{"formula": "gas-phase dissociation InHEt → InEt + H", "xc": "PBE0-D3(BJ)//ωB97X-D3(BJ)", "remark": "not checked against measurements", "ΔE_diss(0 K) [eV]": 1.44}
{"formula": "dehydrated amorphous SiO2 surface exposing strained silicon atoms and bearing 1.4 free OH groups per square nanometer", "case": "Ru atom (bonded to H and 10 C) of intact adsorbed (2,4-dimethylpentadienyl)(ethylcyclopentadienyl)ruthenium, adsorbate coverage of 0.69 per nm²", "xc": "r²SCAN ΔSCF on r²SCAN+rVV10 geometries", "remark": "its lab check passed, but had no case like this; one small patch, and a learned potential made the glass; the surface is metastable, as it has a lower form; its calibration, in a metal, may not carry over; less sure for a transition metal in a compound", "Ru 3d5/2 core-electron binding energy (CEBE) from the adsorbate-free substrate's vacuum level on a scale anchored to one measured line [eV]": 287.58}
{"formula": "ZrO2 in the centrosymmetric, antipolar orthorhombic Pbca structure", "case": "epitaxial constraint: polar phase (001), biaxial strain -3%, orientation chosen by lowest energy for this phase", "xc": "r²SCAN+rVV10", "average Bader charge of Zr [e]": 2.69, "average Bader charge of O [e]": -1.34}
{"formula": "polar o-Hf0.5Zr0.5O2 co-doped on the cation sublattice with Lu (6.25%) and Ta (6.25%)", "case": "stress-free, single Hf14Zr14Lu2Ta2O64 special quasirandom structure, collective polarization reversal through the nonpolar tetragonal intermediate", "xc": "GGA-PBEsol", "remark": "not checked against measurements", "switching barrier E_b [meV per formula unit]": 55.8, "energy of the switched state relative to the initial state, with the dopant sites unchanged [meV per formula unit]": -3.0, "half of the polarisation reversal 2P_s along the c-axis [μC cm⁻²]": 54.2}
{"formula": "Ti-adsorbed CuAl2(110) (θ phase, Al-terminated, one adatom per supercell)", "case": "cut with its top layer 1.35 Å above the next (Al) layer, termination variant 1, 163 Å² surface cell", "xc": "r²SCAN", "mean interatomic distance of bonded Al–Ti pairs linking added atoms and substrate [Å]": 2.79}
{"formula": "gas-phase dissociative ionization e⁻ + Mo(NtBu)2(NH2)2 → Mo(NtBu)(NH2)2⁺ + NtBu + 2 e⁻", "xc": "r²SCAN-D4//ωB97X-D3(BJ)", "remark": "not checked against measurements", "thermochemical threshold E_th(0 K) [eV]": 10.80}
{"formula": "Cl atom transfer from adsorbed SiHCl2 to the Si-terminated NbSi2(10-12) surface, leaving SiHCl*", "xc": "harmonic transition-state theory on r²SCAN+rVV10//rev-vdW-DF2", "remark": "the same calculation in rev-vdW-DF2 missed its lab check on barriers", "log10 of the forward rate constant in s⁻¹ at 200 °C": 10.6, "log10 of the forward rate constant in s⁻¹ at 300 °C": 10.9, "log10 of the forward rate constant in s⁻¹ at 400 °C": 11.1, "log10 of the reverse rate constant in s⁻¹ at 300 °C, per site at unit coverages": 4.9}
{"formula": "gaseous SiH(OEt)3", "case": "name: triethoxysilane", "xc": "ωB97M-V//ωB97X-D3(BJ)", "energy of the optimised cation relative to the vertically ionised molecule [eV]": -0.73}